DFT results

At the ωB97M-V/SMD//B3LYP-D4 level, the third transition state in the aqueous cleavage of the Zr-O bond of Zr(OSiH3)2(OH)-OSiH3 (a cluster model of a silicate of Zr) by HF (3 further explicit waters, etchant at 1 mol/L, a path on which the metal first binds the new group; at this point: Zr-O breaks) shows an intrinsic atomic orbital charge on the central Zr of 1.82 e and an intrinsic atomic orbital charge on the leaving O of -0.89 e.
According to PBEsol, Mg solute atom at the Σ9 (114) symmetric tilt grain boundary about the [1-10] axis in body-centred cubic W (Γ = 1/0.85 atoms/nm²) (remark: only its sign in r2SCAN was checked against measurements) has a Rice-Wang change in the work of separation per solute atom (negative if embrittling) (solute left where the cleavage finds it) of -1.11 eV.
According to PBE0-D3(BJ)//ωB97X-D3(BJ), the gas-phase abstraction Mo(PhEt)2 + CH3 → Mo(cyclo[C(CH2CH2)CHCHCHCHCH])(PhEt) + CH4 (PhEt: ethylbenzene) (remark: the same calculation in ωB97M-V missed its lab check on activation energies) has an activation enthalpy at 298 K (from separated reactants, doublet path) of 38.5 kJ/mol.
At the r2SCAN+rVV10 level, a loss peak (mostly the O-H stretch of hydrogen-bonded OH bonded to two Al) in the infrared difference spectrum (after less before, reacting groups only, field normal to the surface, 20 cm-1 line width) of the step O-SiMe3* + Al2Me6 → O-Al2Me5* + SiMe4 (earlier: SiMe3(NMe2) binds at O-H and loses NMe2 as HNMe2) on hydroxyl-covered (0001) face of alpha-Al2O3 with 15.3 bridged OH groups/nm² (cell area 1.4 nm²) (remark: not checked against measurements; the product may have lower forms) shows an infrared intensity lost (per cell, as that of one line of the same height) of 120 km/mol.
According to HSE06 on r2SCAN+rVV10 geometries, Cd-doped layered hexagonal ZnS (41.7% of cation sites, layers held flat) (0 GPa, Zn28Cd20S48 quasirandom supercell, single configuration) (remark: this method missed its lab check) has a computed band gap (counting any defect levels) of 2.53 eV.
According to r2SCAN, an O atom (bonded to 1 Ga and 3 Zn; 2.65 Å from the defect) at an O vacancy (charge +2; the missing O was bonded to 1 Ga and 3 Zn; nearest metals Ga at 1.8 Å, Zn at 2.2 Å, Zn at 2.3 Å, Zn at 2.3 Å and Zn at 3.1 Å) in amorphous oxide of Ga and Zn in the atomic ratio 1:2 (remark: such values missed their lab check; a learned potential made the glass) has a quadrupole coupling C_Q of ¹⁷O of 2.89 MHz and a field-gradient asymmetry η of 0.51.
According to HISS, a Si dangling bond (backed by two Si and one O) with added F near the interface of Al-doped HfO2/SiO2 on Si(001) (distance from interface 1 0.6 Å, within Si, upper (001) face adjoining SiO2) (remark: one site in one model; shallow levels aren't counted; a lower structure may be missing) has a stable charge across the gap of Si of 0.00 e.
At the LAK on r2SCAN geometries level, an O atom (bonded to 4 In; 3.68 Å from the defect) at an O vacancy (charge 0; the missing O was bonded to 4 In; nearest metals In at 1.8 Å, In at 2.0 Å, In at 2.4 Å, In at 2.7 Å and In at 3.9 Å) in amorphous In-Ga-Zn oxide (In:Ga:Zn = 10:1:1) (remark: such values missed their lab check; a learned potential made the glass) shows a quadrupole coupling C_Q of ¹⁷O of 1.46 MHz.
According to r2SCAN+rVV10//rev-vdW-DF2, the reaction Ni(dmap)2* → Ni(dmap)* + dmap* on Ni/Si-terminated NiSi(111) precovered with 13.0 Si per nm² (1.54 nm² cell, dmap: 1-dimethylamino-2-propoxide) (remark: the same calculation in rev-vdW-DF2 missed its lab check on clean surfaces' barriers; the search may have missed a lower arrangement of the layer; the clean surface was searched harder than the layer; it binds differently on the clean surface; the clean surface's cell may differ in width) has an energy of the transition state less that on the clean surface, both relative to the gas of 2.97 eV.
According to r2SCAN+rVV10, one H2O molecule on free-standing monolayer h-BN with a triangular 16-atom hole (ten B and six N) whose 12 rim atoms are replaced by O (the relaxed defect's two sides differ, and one is called the upper, in its well within the opening) has a height of its centre of mass above the sheet's mid-plane of 1.34 Å, a lateral distance of its centre of mass from the defect's centre of 2.15 Å, an angle between the line from the molecule's O to the mean of its H and the normal that points away from the sheet of 169 degrees, a Bader charge of the molecule of -0.02 e, a shortest distance from the molecule's H to the sheet's O of 2.10 Å and a longest O-H bond length in the molecule of 0.967 Å.
At the r2SCAN+rVV10 level, 4.9 Cl atoms nm⁻² on initially bare Si0.5Ge0.5(100) with p(2×2) buckled dimers (1.23 nm² surface cell) (remark: from a provisional projection; one random arrangement of the alloy) shows a mean ICOHP of the intact back bonds to Ge, Si before the modification (surface Si bonded to 1 Cl of the added atoms) of -5.56 eV and a mean ICOHP of the intact back bonds to Ge, Si after the modification (surface Si bonded to 1 Cl of the added atoms) of -5.17 eV.
According to HSE06+D3(BJ) + transition-state theory with a kT/h prefactor, an O vacancy in the near-interface region of amorphous SiO2 on a single MoS2 layer (4.5 Å into the amorphous SiO2 from interface 1, total charge 0, reaction: Si-Si + a free H atom → Si• + H-Si, or a bridge of H) (remark: one path at one site in one model; may include a change elsewhere in the stack; not checked against measurements) has a log10 of the zero-point-corrected reverse rate per second (at 125 °C) of 5.5 and a log10 of the zero-point-corrected reverse rate per second (at 400 °C) of 8.7.
At the PBEsol on HSE06 geometries level, the vacancy-Bi pair (V(Si)–Bi(Si)) in Si (elemental silicon) (charge +1, spin 1, about Cs symmetry, nucleus: Bi with 3 Si at 2.74 to 2.77 Å, part of the defect, 3.31 Å from the atom with the most spin) (remark: the ground state is unsure; not a gapped ground state in this method; the isotropic part lacks core polarization) shows an isotropic ²⁰⁹Bi hyperfine coupling a of 2203 MHz and an axial ²⁰⁹Bi hyperfine coupling b (A∥ = a + 2b) of 13.7 MHz.
At the HSE06 on r2SCAN geometries level, an O atom (bonded to 2 Ga and 1 Zn; to 3 Ga and 1 Zn without the defect; 3.19 Å from the defect) at an O vacancy holding two H (charge +2; as one H on metal and a hydroxyl; the missing O was bonded to 2 Ga and 1 Zn; nearest metals Ga at 1.6 Å, Zn at 2.7 Å, Ga at 2.8 Å, Ga at 2.8 Å and Ga at 3.1 Å) in a-In–Ga–Zn–O with cation ratio In:Ga:Zn = 1:2:1 (remark: such values missed their lab check; a learned potential made the glass) shows a quadrupole coupling C_Q of ¹⁷O of 6.11 MHz.
At the HSE06 level, F on O's site in amorphous Ga2O3 (mean over sites) (remark: a learned potential made the glass; not checked against measurements) shows a transition level below conduction band (+1/-1) of 0.01 eV.
At the HSE06 level, substitutional Pd (Pd(C)) in cubic diamond (carbon) (charge +1, spin 1/2, about C3v symmetry, nucleus: C with 4 C at 1.52 to 1.55 Å, 5.44 Å from the atom with the most spin, mean of 3 alike) shows an isotropic ¹³C hyperfine coupling a of 7.11 MHz, an axial ¹³C hyperfine coupling b (A∥ = a + 2b) of 1.00 MHz, a net spin on the atom (in its Voronoi cell) of 0.007 electrons, a net s spin on the atom (in its PAW sphere) of 0.001 electrons and a net p spin on the atom (in its PAW sphere) of 0.004 electrons.
According to rev-vdW-DF2, SiH3SiHSiH3 on the Si-terminated tetragonal MoSi2(112) surface at an initial Cl coverage of 8.1 atoms/nm² (surface cell area 1.24 nm²) (remark: the surface itself rearranges; the layer rearranges into a higher form than its reference, and a lower one may exist; the layer has a lower arrangement that the search missed; may include a further rebuilding of the surface) has a net Bader charge on the adsorbate of 0.22 e, a work function change on adsorption of -0.07 eV and a highest harmonic wavenumber of the adsorbate of 2215 cm-1.
According to harmonic transition-state theory on r2SCAN+rVV10//rev-vdW-DF2, the reaction SiH3Cl* → SiH3* + Cl* on Ru/Si-terminated CsCl-type RuSi(110) precovered with 14.4 Si per nm² (0.97 nm² cell) (remark: the same calculation in rev-vdW-DF2 missed its lab check on clean surfaces' barriers; the surface itself rearranges) has a log10 of the backward rate constant in s⁻¹ (300 °C, per site at unit coverages) of -0.2.
At the r2SCAN level, Ru (ruthenium metal) in P63/mmc (fully relaxed (11-22)[-1-123] shear deformation) (remark: past the first instability in r2SCAN) shows a volume change (at 10.5% shear strain) of 0.5 %, a volume change (at 12.2% shear strain) of 0.8 %, a volume change (at 14% shear strain) of 1.0 %, a volume change (at 15.1% shear strain) of 1.2 %, a volume change (at 16.3% shear strain) of 1.4 % and a volume change (at 17.5% shear strain) of 1.6 %.
According to rev-vdW-DF2//r2SCAN+rVV10, the reaction H2O(g) + CH3* → OH* + CH4(g) (exchange with a surface group; the molecule's H atom bonds to the surface group's C atom, and the rest of the molecule stays on the surface) at a surface In atom on H-terminated InN(0001) apart from the reaction site (three out of four top-layer atoms carry H, as does an In next to the site, 1.30 nm² simulation cell) (remark: not checked against measurements) has an activation barrier (from the adsorbed state) of 0.72 eV, a transition-state energy (relative to the separated reactants) of -0.20 eV and a reverse barrier (from the adsorbed products) of 0.57 eV.
At the PBEsol on HSE06 geometries level, the vacancy-Be pair (V(Al)–Be(Al)) in AlN (aluminium nitride) (charge -1, spin 3/2, about Cs symmetry, nucleus: Al with 4 N at 1.87 to 1.91 Å, 3.67 Å from the atom with the most spin, mean of 2 alike) (remark: a state with opposed spins is lower; the ground state is unsure) shows a quadrupole coupling eQVzz/h of ²⁷Al of 4.48 MHz and a net spin on the atom (in its Voronoi cell) of 0.003 electrons.
According to r2SCAN+rVV10, the band of the rock of CH3 bonded to Al (mixed with the motion of the slab's own bonds; 2 modes per cell) at the reacting site after the step O-SiMe3* + AlMe2(OiPr) → O-AlMe(OiPr)* + SiMe4 (earlier: SiMe3(NMe2) binds at O-H and loses NMe2 as HNMe2) on α-cristobalite SiO2(101) with 4.9 single silanols per nm² (1.6 nm² cell) (remark: the product may have lower forms; less sure, as it couples to atoms that were held) has a share of the named motion in the band of 28 %.
According to ωB97M-V/SMD//B3LYP-D4, the wet-etch step in which aqueous F⁻ breaks the Ge-N bond of GeF3-NH2 (a surface cluster model of surface-oxidized germanium nitride) (extra explicit waters: 3, etchant: 1 M, mechanism: associative) (remark: this method missed its lab check; no saddle was found, so a constrained structure stands in for it) has a Gibbs energy of the first transition state relative to the separated reactants (Ge-O forms, 25 °C) of 28.1 kJ/mol.
According to LC-ωPBE-D3(BJ)/SMD//B3LYP-D4, the aqueous reaction in which the HO2⁻ anion oxidizes the germanium–silicon bond of the SiGe model cluster GeH2F-SiH3 (microsolvated by 3 additional H2O, c(etchant) = 1 mol/L, oxidation in multiple steps) (remark: this method missed its lab check; the vibrations don't confirm a saddle) has a Gibbs energy of the second transition state relative to the separated reactants (Si-O forms and Ge-O breaks, 25 °C) of 21.1 kJ/mol.
At the r2SCAN+rVV10//rev-vdW-DF2 level, an O2 surface species on C54-TiSi2(131) with Si and Ti in the outermost layer (axis lengths a < b < c) (remark: the same calculation in rev-vdW-DF2 missed its lab check; some starts fell apart, so it may be short-lived) shows an adsorption energy (negative if bound) of -3.12 eV and a formation energy (against H2O(g) and H2(g)) of 1.85 eV.
According to PBEsol, silicon substituted on a Ti site at the CSL interface between C54-type TiSi2(001) and N-terminated wurtzite AlN(000-1) (a single antisite atom per 0.79 nm², 4:9 in-plane cell ratio, misoriented by 0.1°, AlN strained 2.5%/1.9%, shortest axis taken as a and longest as c) (remark: not checked against measurements; an idealized interface, with no sites tried inside the AlN) has a segregation energy from a substitutional site in bulk TiSi2 (negative if bound) (most stable site) of -2.82 eV.
According to r2SCAN, the O-Si pair (O(i)–Si(Y)) in cubic yttrium(III) oxide in Ia-3 (charge -1, C1 symmetry, local vibrational mode: the 5th highest of 5 found about its light atoms) (remark: may lie within the host's longitudinal optical band) has a share of the mode's kinetic energy (on an O 1.66 Å from the defect's Si) of 0.03.
According to PBEsol, wurtzite AlN with In on 16.7% of the cation sites and Gd on 16.7% of the cation sites (stress-free, one quasi-random Al32In8Gd8N48 cell, uniform polarization reversal through the layered hexagonal structure) (remark: not checked against measurements) has a switching barrier of 243.5 meV per formula unit, an energy of the reversed state relative to the start, with the dopants left in place of -0.2 meV per formula unit and a spontaneous polarization (half the charge switched along c) of 117.0 μC/cm².
At the r2SCAN level, interfacial Ge in the Rh(111)/SiO2(0001) coincidence interface (crystalline SiO2, α-quartz structure, O-terminated) (substituting for Rh 1.4 Å from the interface plane, towards the SiO2, one solute atom per 0.81 nm², matched at 13:4 surface cells, rotated by 13.9°, SiO2 strained by -1.5% and -1.5%) (remark: not checked against measurements; an idealized interface, with no sites tried inside the SiO2; may depend strongly on the coverage) shows a segregation energy from a substitutional site in bulk Rh (negative if bound) of -0.90 eV.
According to r2SCAN+rVV10, a free-standing (01-11) film of hexagonal La2O3, space group P-3m1, 6 cation layers thick (+2% biaxially strained bare slab, indexed to a 3.9 × 3.9 × 6.1 Å cell) (remark: not checked against measurements) has a mean bond length in cation layer 1 (counted from the surface, mean of both faces) of 2.408 Å, a mean bond length in cation layer 2 (counted from the surface, mean of both faces) of 2.446 Å and a mean bond length in cation layer 3 (counted from the surface, mean of both faces) of 2.449 Å.
At the r2SCAN level, Si substituting for Ta at the (10-11) twin boundary in WC-type TaN (substituting on the most open Ta site, one solute atom per 0.90 nm²) (remark: not checked against measurements) shows a segregation energy from a substitutional site in bulk TaN (negative if bound) of -1.10 eV.
According to PBEsol on rescaled r2SCAN geometries, an excess carbon atom in a-TaN (one cell, ground-state site, nearest neighbors Ta at 2.09, 2.16, 2.20, 2.22, 2.31 and 2.40 Å, without ZPE correction) (remark: not checked against measurements; a most stable site has a host atom moved to another place, and a lower one may have been missed; a learned potential made the glass) has a solution energy at the most stable site (per atom, from diamond) of -0.94 eV.